Calculated properties

| crystal | space group | case | theory | isotropic ¹³C hyperfine coupling constant [MHz] | axial component b of the carbon-13 hyperfine tensor (A∥ = a + 2b) [MHz] | spin density integrated over the atom's Voronoi cell [electrons] |
|---|---|---|---|---|---|---|
| 3C-SiC | - | carbon–carbon complex (C_Si–C_Si), 3C polytype, charge +1, spin 1/2, about Cs symmetry, nucleus: C with 1 C at 1.53 Å and 3 Si at 1.96 to 1.97 Å, 3.15 Å from the atom with the most spin, mean of 2 alike | PBEsol on HSE06 geometries | 5.81 | 2.86 | 0.026 |
| C | Fd-3m | Al on C's site next to Be on C's site, charge +1, spin 1, about C3v symmetry, nucleus: C with 4 C at 1.50 to 1.55 Å, 1.5 Å from the atom with the most spin, mean of 3 alike | PBEsol on HSE06 geometries | -3.83 | 0.81 | 0.008 |